Compound  Functional  Result
NC–Si–S–Si–Cl dimers at +1.5% strain  VASP (PBE, half hole)  core-level shift (CLS) of N 1s -1.41 eV; ΔBE(Si 2p, right atom) 0.95 eV
H2N–Si–Si–H dimers at −1% strain  VASP (PBE, half hole)  core-level shift (CLS) of N 1s 0.06 eV; Si 2p XPS shift of the left-hand atom 0.73 eV; ΔBE(Si 2p, right atom) 0.32 eV